{"formula": "ordered In0.5Al0.5P0.25As0.75", "sg": "R3m, rhombohedral", "case": "+1.12% shear strain between [1-100] and [11-20]", "xc": "GFN1-xTB (tight binding)", "lowest q = 0 optical phonon frequency ν_opt (minus sign if imaginary) [cm-1]": 10.87}
{"formula": "YPd2Al3", "sg": "P6/mmm, hexagonal", "case": "-1.5% biaxial strain in the (10-10) plane", "xc": "HISS", "lowest q = 0 optical phonon frequency ν_opt (minus sign if imaginary) [cm-1]": 134.5}
{"formula": "Fr2Ga2Sb2O", "sg": "C2/m, monoclinic", "xc": "PBEsol", "lowest q = 0 optical phonon frequency ν_opt (minus sign if imaginary) [cm-1]": 37.72}
{"formula": "ZrW2S5Se", "sg": "Cm, monoclinic", "case": "at 3 GPa", "xc": "r2SCAN+rVV10", "lowest q = 0 optical phonon frequency ν_opt (minus sign if imaginary) [cm-1]": 56.04}
{"formula": "Ti4C2AsP", "sg": "P-6m2, hexagonal", "xc": "PET-OMAD-S (machine-learned potential)", "lowest q = 0 optical phonon frequency ν_opt (minus sign if imaginary) [cm-1]": 141.6}
{"formula": "NbRuPt2", "sg": "P4/mmm, tetragonal", "xc": "HSE06", "lowest q = 0 optical phonon frequency ν_opt (minus sign if imaginary) [cm-1]": 110.9}
{"formula": "Ca2MgO3", "sg": "Immm, orthorhombic", "case": "at 1.5 GPa", "xc": "r2SCAN", "lowest q = 0 optical phonon frequency ν_opt (minus sign if imaginary) [cm-1]": 46.50, "average high-frequency dielectric constant": 3.441, "orientationally averaged refractive index in the long-wavelength limit": 1.855}
{"formula": "MnRu3Ga2", "sg": "P-3m1, trigonal", "case": "on the lattice of MnNi3Ga2", "xc": "PBEsol", "lowest q = 0 optical phonon frequency ν_opt (minus sign if imaginary) [cm-1]": 177.5}
{"formula": "Hf4ZnC2P", "sg": "P-6m2, hexagonal", "xc": "PBEsol", "lowest q = 0 optical phonon frequency ν_opt (minus sign if imaginary) [cm-1]": 61.44}
{"formula": "Mo2AuC", "sg": "R-3m, rhombohedral", "xc": "MACE-MPA-0 (machine-learned potential)", "lowest q = 0 optical phonon frequency ν_opt (minus sign if imaginary) [cm-1]": 63.63}
{"formula": "ScGa2", "sg": "P6/mmm, hexagonal", "xc": "PET-MAD-S 1.6 (machine-learned potential)", "lowest q = 0 optical phonon frequency ν_opt (minus sign if imaginary) [cm-1]": -25.29}
{"formula": "ordered Mg0.5Cd0.25Zn0.25O", "sg": "Cm, monoclinic", "case": "-0.5% biaxial strain in the (001) plane", "xc": "PBEsol", "lowest q = 0 optical phonon frequency ν_opt (minus sign if imaginary) [cm-1]": 70.03, "average high-frequency dielectric constant": 4.139, "orientationally averaged refractive index in the long-wavelength limit": 2.034}
{"formula": "strontium orthogermanate (Sr2GeO4)", "sg": "I4/mmm, tetragonal", "case": "+1% biaxial strain in the (001) plane", "xc": "PBEsol", "lowest q = 0 optical phonon frequency ν_opt (minus sign if imaginary) [cm-1]": 122.9, "average high-frequency dielectric constant": 4.100, "orientationally averaged refractive index in the long-wavelength limit": 2.025, "n_e − n_o": -0.009}
{"formula": "RbPtO6Cl", "sg": "P312, trigonal", "case": "-1% uniaxial strain along [0001]", "xc": "PBEsol", "lowest q = 0 optical phonon frequency ν_opt (minus sign if imaginary) [cm-1]": 68.85, "average high-frequency dielectric constant": 5.009, "orientationally averaged refractive index in the long-wavelength limit": 2.238, "n_e − n_o": -0.847}
{"formula": "WPd3", "sg": "P6_3/mmc, hexagonal", "xc": "HSEsol", "lowest q = 0 optical phonon frequency ν_opt (minus sign if imaginary) [cm-1]": 99.56}
{"formula": "RbAgSiF6", "sg": "P312, trigonal", "xc": "PBEsol", "lowest q = 0 optical phonon frequency ν_opt (minus sign if imaginary) [cm-1]": 15.83, "average high-frequency dielectric constant": 2.008, "orientationally averaged refractive index in the long-wavelength limit": 1.417, "n_e − n_o": -0.053}
{"formula": "Mg3ZnS3Te", "sg": "R3m", "case": "on the lattice of Cd3ZnS3Te", "xc": "PET-MAD-S 1.6 (machine-learned potential)", "lowest q = 0 optical phonon frequency ν_opt (minus sign if imaginary) [cm-1]": 90.28}
{"formula": "PdZn7", "sg": "Fm-3m, cubic", "xc": "PBEsol", "lowest q = 0 optical phonon frequency ν_opt (minus sign if imaginary) [cm-1]": 98.56, "electron-phonon coupling constant λ": 0.310, "electron mean free path at room temperature [nm]": 18.47}
{"formula": "ordered Mg0.5Cd0.25Zn0.25Te", "sg": "P-4m2, tetragonal", "case": "+2% biaxial strain in the (110) plane", "xc": "PBEsol", "lowest q = 0 optical phonon frequency ν_opt (minus sign if imaginary) [cm-1]": 33.68, "average high-frequency dielectric constant": 7.208, "orientationally averaged refractive index in the long-wavelength limit": 2.685}
{"formula": "HfPt2B2", "sg": "I4/mmm", "xc": "r2SCAN", "lowest q = 0 optical phonon frequency ν_opt (minus sign if imaginary) [cm-1]": 11.04}
{"formula": "PbSnSe2", "sg": "P4/mmm, tetragonal", "case": "+0.8% biaxial strain in the (001) plane", "xc": "PET-OMAD-S (machine-learned potential)", "lowest q = 0 optical phonon frequency ν_opt (minus sign if imaginary) [cm-1]": -47.33}
{"formula": "Cd2Hg4STe5", "sg": "P3m1, trigonal", "case": "+0.5% uniaxial strain along [1-100]", "xc": "r2SCAN", "lowest q = 0 optical phonon frequency ν_opt (minus sign if imaginary) [cm-1]": 13.49}
{"formula": "chalcopyrite silver selenogallate", "xc": "PBEsol", "lowest q = 0 optical phonon frequency ν_opt (minus sign if imaginary) [cm-1]": 24.66}
{"formula": "BaAg2GeSSe3", "sg": "P1, triclinic", "case": "-1% uniaxial strain along [100]", "xc": "PBEsol", "lowest q = 0 optical phonon frequency ν_opt (minus sign if imaginary) [cm-1]": 30.03}